First-principles data

1. amorphous InGaZnO4 (a-InGaZnO4), Zn atom (neighbours O at 1.90, 1.90 and 1.92 Å; H at 1.71 Å; nearest metal Ga at 3.12 Å; 1.71 Å from the defect) at interstitial H (charge 0; as H on metal; nearest metals Zn at 1.7 Å, Zn at 2.0 Å, Ga at 2.7 Å, Zn at 2.9 Å and In at 3.2 Å): r²SCAN (remark: a learned potential made the glass; this form is never the stable one in HSE06) s-like net spin within the atom's PAW radius -0.008 electrons, l = 1 projected spin population in the atom's PAW augmentation sphere 0.019 electrons, on-site d spin population (PAW sphere) 0.068 electrons